Calculated properties

When Pb(Cd) in hexagonal CdLiC12 in P6/mmm (substituted fraction x = 1/4) is calculated with MACE-MPA-0 (machine-learned potential), the ΔE_sub is 2.58 eV.

We ran revPBE on Sr substituting for Cs in CsCdF3 in R-3m (under +3% of biaxial strain in the (111) plane (on the ordered crystal's own axes), 1 in 8) (remark: doubtful: it includes the strain energy of another functional's geometry) and found that its ΔE_sub is -0.81 eV.

When Mo(Nb) (site 2 of 4) in triclinic Nb2AsP in P1 (substituted fraction x = 1/12) is calculated with AM05 (remark: doubtful: it includes the strain energy of another functional's geometry), the ΔE_sub is 0.85 eV.

When Si substituting for As (site 4 of 4) in In2Al3As4Sb in Cm (1 in 12) is calculated with vdW-DF-cx (remark: doubtful: it includes the strain energy of another functional's geometry), the ΔE_sub is 1.54 eV.

We ran SevenNet-l3i5 (machine-learned potential) on Ge substituting for Sn in Hf2SnSiO8 in I-4m2 (1 in 4) and found that its ΔE_sub is -1.65 eV.

We ran PET-MAD-S 1.6+D3(BJ) (machine-learned potential) on Ga(Al) (3-fold site) in trigonal Al2NP in P3m1 (substituted fraction x = 1/18) and found that its ΔE_sub is 1.21 eV.

We ran LAK on Pt(Pd) in rhombohedral PdBeF6 in R-3 (substituted fraction x = 1/4) (remark: doubtful: it includes the strain energy of another functional's geometry) and found that its ΔE_sub is -0.52 eV.

We ran SevenNet-0 (machine-learned potential) on C(N) (next to 2 Hf and 4 Zr) in tetragonal ZrHf3N4 in P4/mmm (substituted fraction x = 1/16) and found that its ΔE_sub is 1.16 eV.

When Y(Zr) in A15 SnZr3 in Pm-3n (substituted fraction x = 1/24) is calculated with GGA-PBEsol, the ΔE_sub is 0.27 eV.

We ran WC on Ga substituting for Si (next to 5 Si and 5 W) in TaW3Si8 in Fmmm (1 in 16) (remark: doubtful: it includes the strain energy of another functional's geometry) and found that its ΔE_sub is 0.73 eV.

We ran LDA on Hf substituting for Ti in C54 TiSi2 in Fddd (1 in 12) (remark: doubtful: it includes the strain energy of another functional's geometry) and found that its ΔE_sub is 0.37 eV.

When Cl(Te) (site 3 of 4) in Td-WTe2 (substituted fraction x = 1/16) is calculated with SevenNet-l3i5 (machine-learned potential) (remark: doubtful: it includes the strain energy of another functional's geometry), the ΔE_sub is -0.45 eV.